Computed values

HSE06 run on BaB2S4 (I422) finished: calculated E_g = 3.5 eV
HSE06 run on Cs2LaIO6 (Fm-3m) finished: calculated E_g = 4.1 eV
r2SCAN+rVV10 run on Cs2PdI2Br4 (I4/mmm) finished: electron density-of-states effective mass = 0.506 m_e, effective electron mass m_n* in the direction of lowest mass = 0.069 m_e, m*_e along the heaviest axis = 1.62 m_e, energy of the next band above the CBM at the same k-point, relative to the CBM = 0.84 eV, valence-band DOS effective mass = 4.23 m_e, hole effective mass in the lightest direction = 1.077 m_e
r2SCAN run on LaInO2 (P-3m1) finished: volumetric mass density = 4.90 g cm⁻³
a learned potential, on a structure that the potential relaxed and DFT didn't run on LiYSi (P-6m2) finished: volume after relaxation with a machine-learning interatomic potential instead of DFT = 19.27 Å3/atom, E_f (MLIP energy and geometry, not DFT-relaxed) = -0.504 eV/atom, machine-learned force field energy above the hull of competing phases (MLFF-optimised geometry, not optimised by DFT) = 152 meV per atom
a symmetry test for polarity (on r2SCAN+rVV10's structure) run on Cs2LiCl3 (Cmcm) finished: intrinsic coercive field = 0.0 MV/cm
HSE06 run on K3P4N6F4(PF6) (R-3) finished: calculated minimum vertical gap between the valence and conduction bands = 6.49 eV
r2SCAN+rVV10 run on Cs2RbCuS2 (P42/mnm) finished: principal component of the electric field gradient at the copper nucleus = -9.60 10²¹ V/m², Cu quadrupolar asymmetry parameter η_Q = 0.05, ν_NQR(⁶³Cu) = 25.54 MHz, ⁶³Cu quadrupole coupling constant = 51.07 MHz